We ran r2SCAN+rVV10 and r2SCAN on C6H4MoN6O8Zn2 (I-42m, tetragonal) and found that its strongest Raman line is 68 cm-1, its strongest Raman line percent of area is 22, its strongest Raman line efficiency is 180 ×10⁻⁹ per cm per sr, its total Raman efficiency is 800 ×10⁻⁹ per cm per sr and its mean electronic permittivity is 2.41.

We ran r2SCAN + SOC on n-type carriers in Ba2Sc2O5 (P4/mmm, tetragonal) and found that its Seebeck coefficient at 600 K (doping 1e+18 per cm³) is -545 μV/K, its Seebeck coefficient at 600 K (doping 1e+19 per cm³) is -348 μV/K, its Seebeck coefficient at 600 K (doping 1e+20 per cm³) is -165 μV/K and its Seebeck coefficient at 600 K (doping 1e+21 per cm³) is -46 μV/K.

We ran r2SCAN on NaLa2IrO6 (P21/c, monoclinic) (for T = 600 K) and found that its frequency below which heat is carried in 100 nm grains (50%) is 55 cm-1 and its frequency below which heat is carried in 100 nm grains (90%) is 180 cm-1.

We ran HSE06 + SOC on n-type carriers in ZnInPS (R3m, rhombohedral) and found that its Seebeck coefficient at 900 K (doping 1e+18 per cm³) is -409 μV/K, its Seebeck coefficient at 900 K (doping 1e+19 per cm³) is -220 μV/K and its Seebeck coefficient at 900 K (doping 1e+20 per cm³) is -81 μV/K.

We ran r2SCAN on La2SiO5 (C2/c, monoclinic) and found that its electronic permittivity is 3.48, its ionic permittivity is 12.9, its refractive index is 1.87, its birefringence is 0.053, its reflectance below the gap is 0.091 and its electronic polarisability is 13.3 Å³ per formula unit. When La2SiO5 (P21/c) is measured, the refractive index is 1.855 (at 589 nm, middle principal value).

When AgCuZnSnTe4 (I-4, tetragonal) is calculated with r2SCAN + SOC (remark: The undoped crystal's own electrons and holes change the coefficient by 10 μV/K or more up to 10²⁰ per cm³ at 300 K, up to 10²⁰ at 600 K and up to 10²⁰ at 900 K, and the second set's often at heavier doping and lower temperature too. Those values, of which some even have their sign reversed, hang on the overlap, and on giving electrons and holes the same relaxation time. r2SCAN can close a real gap. HSE06 gives these bands a gap of 0.24 eV), the undoped conductivity over relaxation time (300 K) is 5.3 ×10¹⁸ per Ω m s, the undoped conductivity over relaxation time (600 K) is 7.5 ×10¹⁸ per Ω m s and the undoped conductivity over relaxation time (900 K) is 11 ×10¹⁸ per Ω m s.

We ran r2SCAN on KNaEuNbO5 (P4/nmm, tetragonal) and found that its mean phonon frequency (K) is 107 cm-1, its mean phonon frequency (Na) is 240 cm-1, its mean phonon frequency (Eu) is 131 cm-1, its mean phonon frequency (Nb) is 273 cm-1 and its mean phonon frequency (O) is 403 cm-1.

When BaAgSb (P-6m2, hexagonal) is calculated with r2SCAN+rVV10 and r2SCAN, the mean electronic permittivity is 12.43.